formula; space group; functional; ΔEf [eV atom⁻¹]
Zn2Ge; Fm-3m; PET-MAD-S 1.6 (machine-learned potential); 0.1